Computed values

| crystal | symmetry | case | theory | remark | result |
|---|---|---|---|---|---|
| gaseous WCl2Br2⁻ | - | quartet, anion of: dibromodichlorotungsten | ωB97X-D3(BJ) | - | centre-to-ligand W–Cl distance 2.338 Å; centre-to-ligand W–Br distance 2.480 Å; bromine–tungsten–bromine angle 92 °; θ(Br–W–Cl) 119 °; chlorine–tungsten–chlorine angle 91 ° |
| Ga-substituted wurtzite AlN (33.3% cation-site substitution) | - | fully relaxed, single Al32Ga16N48 SQS | HSE06 | not checked against measurements | a lattice parameter 3.130 Å; lattice constant c 5.046 Å |
| amorphous InGaZnO4 (cooled at 3 K/ps) | - | O atom (bonded to 1 In, 1 Ga and 1 Zn; 3.63 Å from the defect) at an O vacancy holding one H (charge +1; as H on metal; the missing O was bonded to 1 In, 1 Ga and 1 Zn; nearest metals In at 1.7 Å, Ga at 2.1 Å, Zn at 2.2 Å, Zn at 2.8 Å and Ga at 3.0 Å) | r2SCAN | such values missed their lab check; a learned potential made the glass | ¹⁷O quadrupole coupling constant (C_Q) 4.97 MHz; quadrupolar asymmetry parameter η_Q 0.23 |
| the sublimation 2 CdI2(s) → Cd2I4(g) | - | layered structure, space group P-3m1, 1 formula unit per primitive cell | rev-vdW-DF2 | this method missed its lab check on differences between like compounds; this functional's sublimation energies depend on the pseudopotentials | electronic sublimation energy (no vibrational corrections) 201.3 kJ mol⁻¹; heat of sublimation at 298 K 196.5 kJ mol⁻¹ |
| alpha-Al2O3 | - | defect pair of an oxygen monovacancy and a silicon atom occupying an aluminum lattice site (VO–SiAl), charge -2, spin 1/2, about C1 symmetry, nucleus: O with 3 Al at 1.76 to 1.83 Å, 2.74 Å from the atom with the most spin | r2SCAN on HSE06 geometries | in a test radical the isotropic part was over 25% off the all-electron value | ¹⁷O isotropic hyperfine coupling constant -62.5 MHz; axial component of the ¹⁷O hyperfine tensor, (A∥ − A_iso)/2 -7.96 MHz |
| CaNi2As2 | I4/mmm | r2SCAN-relaxed structure | r2SCAN + Boltzmann transport with a constant mean free path | not checked against measurements | transverse Lorentz-force magnetoresistance Δρ/ρ (mean over three axes, B × MFP = 100 T nm) 0.76 %; transverse Lorentz-force magnetoresistance Δρ/ρ (mean over three axes, B × MFP = 1000 T nm) 22 %; orbital magnetoresistance with field parallel to current (average of three axes, B times mean free path = 100 T nm) 0.19 %; orbital magnetoresistance with field parallel to current (average of three axes, B times mean free path = 1000 T nm) 6.7 % |
| bulk solid HfF4 | C2/c | etch reaction HfF4(s) + 2 HCl(g) → HfF2Cl2(g) + 2 HF(g) | RPBE//r2SCAN+rVV10 | only r2SCAN+rVV10 has a lab check's verdict | overall reaction energy per atom removed 0.91 eV |
| layered hexagonal GaN doped with 33.3 cat% In, held flat | - | lattice-matched in plane to wurtzite (0001), biaxially strained by +2%, one SQS supercell (Ga32In16N48) | r2SCAN | not checked against measurements | ΔE relative to the wurtzite film 423.1 meV per formula unit |
| monoclinic HfO2 | P21/c | interstitial O, net spin 1 μB at charge +1 and 0 μB at charge 0 | r2SCAN | this method missed its lab check | (+1/0) defect level above the top of the valence band 0.31 eV; (+1/0) defect level below the bottom of the conduction band 4.28 eV |
| gaseous SiF(OH)3 | - | name: fluorotrihydroxysilane | CCSD(T)//ωB97X-D3(BJ) | not checked against measurements | vertical IP 12.56 eV; adiabatic ionisation potential (AIP) 11.64 eV |
| reaction TiCpNCl2* → TiCpCl2* + N* on N/Ti-terminated TiN(100) | - | - | harmonic transition-state theory on rev-vdW-DF2 | this method missed its lab check on barriers; DFT didn't follow the whole path | log10 k_f(200 °C) in s⁻¹ -8.7; log10 k_f(300 °C) in s⁻¹ -5.2; log10 k_f(400 °C) in s⁻¹ -2.7; log10 of the reverse rate constant in s⁻¹ at 300 °C, per site at unit coverages 8.6 |
| Cl substituting for Ti at the coincidence interface of C54 TiSi2(001) with Si-terminated 3C-SiC(111) | - | substituting for Ti 1.3 Å from the interface plane, one solute atom per 0.59 nm², matched at 3:7 surface cells, rotated by 10.7°, SiC strained by 1.6% and 1%, with a the shortest axis and c the longest | r2SCAN | not checked against measurements; an idealized interface, with no sites tried inside the SiC; the two sides sheared, so it depends on the coverage; the solute relaxes over 1 Å off that site | segregation energy relative to a substitutional site in bulk TiSi2 (negative = favorable segregation) -2.55 eV |
| tungstenite (WS2) | P6_3/mmc | barium atom occupying a tungsten lattice site (BaW) | r2SCAN+rVV10 with HSE06 band edges | a further charge may be stable | lowest thermodynamically stable charge state -2 e |
| aqueous cleavage of the Si-O bond of Si(CH3)-O at a corner of the cage Si4O6, whose other corners bear H (a cluster model of a low-k organosilicate) by water | - | model with 3 extra explicit waters, reacting directly in pure water without forming an adduct | ωB97M-V/SMD//B3LYP-D4 | this method missed its lab check | electronic energy of the entrance-channel complex relative to the separated-reactant asymptote -23.8 kJ mol⁻¹; electronic energy of the transition state relative to the separated reactants (Si-O forms, Si-O breaks and 4 H transfers) 36.6 kJ/mol; E_elec(PC) rel. to isolated reactants -89.1 kJ mol⁻¹ |
| bare Mo(110) versus amorphous SiO2 with 4.1 OH per nm² | - | initial uptake of MoCl5 after the inhibitor hexafluoroacetylacetone (enol) (100 Pa; a full layer wherever it stays), precursor at 10 Pa | transition-state theory on rev-vdW-DF2//r2SCAN+rVV10 (no better than guessing on published processes) | this method missed its lab check on sticking probabilities; first steps on ideal surfaces, not a film's selectivity; one patch of a glass that a learned potential made; the slab has a lower form; this approach missed its lab check on selectivity; uptake on Mo(110) is rough; uptake on SiO2 may be too low | log10 of the ratio of the uptake rate on Mo(110) to that on SiO2 at 250 °C -10.5 |
| gaseous GeH2Br | - | name: bromogermyl radical | ωB97M-V//ωB97X-D3(BJ) | - | Ge 4p character of the vertically ionized orbital 56 %; Br 4p character of the vertically ionized orbital 18 %; Ge 4s character of the vertically ionized orbital 12 %; H 1s character of the vertically ionized orbital 10 %; r.m.s. radius of the orbital that loses an electron on vertical ionisation 1.8 Å |